Q: What does r2SCAN+rVV10 give for LaAuSb2 (P4/nmm, No. 129)?
A: The colour CIELAB (L*) is 80, the colour CIELAB (a*) is -4, the colour CIELAB (b*) is 0.00 and the colour CIELAB (C*) is 4.

Q: What does r2SCAN+rVV10 give for BaSrCdBiAs (Cmc21, No. 36)?
A: The bulk modulus is 37 GPa.